Simulation summary

| formula | symmetry | case | functional | remark | result |
|---|---|---|---|---|---|
| Th₂SiH₂S | P-3m1 | - | r2SCAN | - | formation energy per atom -1.15 eV atom⁻¹ |
| K2HgZn2GeTe6 | C2/c | temperature: 300 | Boltzmann equation in r2SCAN+rVV10 | - | r2SCAN BTE lattice thermal conductivity at room temperature, averaged over x, y and z 0.25 W m⁻¹ K⁻¹; lattice thermal conductivity along the least conductive direction at room temperature (BTE, r2SCAN) 0.18 W m⁻¹ K⁻¹; max-to-min anisotropy ratio of the phonon thermal conductivity at room temperature from r²SCAN BTE calculations 1.67; mean fractional phonon linewidth ⟨Γ/ω⟩ at room temperature from vdW-corrected r²SCAN 7.2 %; wave-like tunneling fraction of the lattice thermal conductivity at room temperature from r2SCAN with van der Waals corrections 62 % |
| Be₂B₃C₂N₇ | Cm | - | the Bethe-Salpeter equation (on r2SCAN's bands) | - | BSE binding energy of the lowest singlet exciton 0.537 eV; exciton singlet–triplet splitting 409.2 meV; oscillator strength of the first bright exciton along its strongest polarization direction 8.5 per nm³; total oscillator strength f_tot of the first bright exciton 2.84 per nm³; energy spacing from the lowest singlet exciton (S1) to the first nondark one 0.000 meV; energy of the first bright exciton relative to the lowest singlet exciton 0.000 meV |
| CsCuVO₄ | Pna2₁ | - | r2SCAN+U | - | volume per atom 18.0 Å^3/atom |
| La₃In₅O₁₂ | Ia-3d | wavelength: 213, thickness: 1200, diameter: 40, bias: 3, gap: HSE06, bands: semilocal, shift: 0.72 | AMSET (on r2SCAN's bands) | with an input set by hand | μn (photodiode) 100.3 cm²/Vs; μh (photodiode) 2.8 cm²/Vs |
| Pd3Zn | P4/mmm | (101) surface | LDA | - | γ_surf 2.01 J/m² |
| NiHfSi₂O₇ | C2 | - | r2SCAN+U | - | maximum local magnetic moment 1.74 μB; net magnetization 0.00 T; energy gain of the FM state over the most stable alternative spin configuration -1 meV per magnetic atom |
| ScHf₂Ti₃CuTe₂ | Amm2 | - | r2SCAN+rVV10 | - | volume per atom 19.0 Å^3/atom |